DFT results

isolated Ru adatom on Cu(100) with 25% Ta in the top layer; r²SCAN+rVV10 (remark: this method missed its lab check on metal adatoms; the adatom is metastable, as it's lower once it enters or rearranges the surface; the adatom is partly embedded, or the surface buckles under it; the added element's arrangement is assumed); adsorption energy from the free atom (negative if bound): -6.421 eV